Within PBEsol+D3, a MgCu2Se2(11-20) slab (space group R-3m) (film thickness 11.7 Å) is found to have an electron affinity of 4.07 eV.
Within optB88-vdW, the (010) surface of Pb2CdS2Se (space group P1) (8.4 Å film) is found to have an electron affinity of 3.79 eV.
Within rev-vdW-DF2, a two-dimensional structure of 3R-tungsten disulfide (space group R3m) (2-layer) (remark: doubtful) is found to have an electron affinity of 4.15 eV.
Within HISS, the (010) surface of AuGaS2 (space group Cc) (12.6 Å film) is found to have an electron affinity of 3.78 eV.
Within MVS, the (001) surface of Ca2SiO4 (space group C2/c) (11.9 Å film) is found to have an electron affinity of 1.79 eV.
A sheet of LaI3 (space group Cmcm) (3 layers) was studied in r2SCAN+D3(BJ), where its electron affinity equals 3.91 eV.
a SrCaNF(11-20) slab (space group R3m) (film thickness 10.8 Å) was studied in sX-LDA, where its electron affinity equals 1.86 eV.
A two-dimensional structure of At2Br (space group C2) (4-layer) was studied in TASK, where its electron affinity equals 4.89 eV.
Within DFT (PBEsol), an AcZnAsO(100) slab (space group P4/nmm) (film thickness 8.3 Å) is found to have an electron affinity of 2.71 eV.
Within DFT (PBEsol), the (010) surface of NaLiZnSe2 (space group C2/m) (6.1 Å film) is found to have an electron affinity of 3.36 eV.
a Ga3Al2Sb5(100) slab (space group C2) (film thickness 4.8 Å) was studied in SOGGA, where its electron affinity equals 4.33 eV.
a tetragonal double perovskite strontium zinc tungstate(100) slab (film thickness 8.3 Å) was studied in HSE06 hybrid DFT, where its electron affinity equals 2.59 eV.
a SrAl2As2(11-20) slab (space group P63/mmc) (film thickness 4.0 Å) was studied in vdW-DF2, where its electron affinity equals 3.05 eV.
Within DFT (PBEsol), a two-dimensional structure of Zr4SnSe10 is found to have an electron affinity of 5.46 eV.
Within HSEsol, a FrNbF6(11-20) slab (space group R-3) (film thickness 12.2 Å) is found to have an electron affinity of 3.67 eV.
a Cu2CdGeSTe3(010) slab (space group Cm) (film thickness 4.2 Å) was studied in r2SCAN meta-GGA, where its electron affinity equals 4.17 eV.
The (001) surface of RbHgBr3 (space group C2/m) (20.4 Å film) was studied in N12-SX, where its electron affinity equals 3.42 eV.
Within DFT-LDA, a Cs3IrH6(110) slab (space group Fm-3m) (film thickness 9.5 Å) is found to have an electron affinity of 2.05 eV.
Within r2SCAN+D3(BJ), a two-dimensional structure of PtTeSe4 (space group P-1) (3-layer) is found to have an electron affinity of 4.72 eV.
a BaSiTe3(001) slab (space group P-1) (film thickness 7.9 Å) was studied in DFT (PBEsol), where its electron affinity equals 3.82 eV.
Within HISS, the (001) surface of RbBeI3 (space group C2/m) (6.0 Å film) is found to have an electron affinity of 1.44 eV.
a Sr2ZnPAs(100) slab (space group P21/m) (film thickness 21.1 Å) was studied in HISS, where its electron affinity equals 2.16 eV.
a MgZnO2(100) slab (space group Pna21) (film thickness 5.7 Å) was studied in PBEsol+D3, where its electron affinity equals 3.26 eV.
Experiment gives SnO (P4/nmm) an electron affinity of 3.8 eV (printed film about 4 nm thick, UPS). Within EV93, the (010) surface plane of tin monoxide (SnO) (space group P212121) (film thickness 8.2 Å) is found to have an electron affinity of 3.02 eV.
a SrCu2Sn(11-20) slab (space group R-3m) (film thickness 4.4 Å) was studied in DFT (PBEsol), where its electron affinity equals 3.25 eV.
Substitutional S on the I site (S_I) in a sheet of strontium hydride iodide (SrHI) (1 in every 8 substituted) was studied in HSE06 hybrid DFT (remark: doubtful), where its electron affinity equals 5.58 eV.
A neutral vacancy on the S sublattice (V_S) (site 1 of 4) in a sheet of Hf3PtS8 (36 atoms/cell) was studied in HSE06 hybrid DFT, where its electron affinity equals 5.59 eV.
Within vdW-DF-cx, a two-dimensional structure of Zr2Se3Te is found to have an electron affinity of 5.07 eV.
Within r2SCAN+D3(BJ), a Cs4RhO4(100) slab (space group I4/m) (film thickness 12.9 Å) (remark: not the ground state) is found to have an electron affinity of 1.01 eV.
Within r2SCAN meta-GGA, a SnSiGe2(10-10) slab (space group P-3m1) (H-terminated 7.1 Å slab) is found to have an electron affinity of 3.73 eV.
Within PBEsol+D3, the (110) surface of Ag2CdSiS2Se2 (space group Fmm2) (11.3 Å film) is found to have an electron affinity of 4.90 eV.
Within r2SCAN+D3(BJ), a ScGeTaO6(100) slab (space group P42nm) (film thickness 9.3 Å) is found to have an electron affinity of 4.92 eV.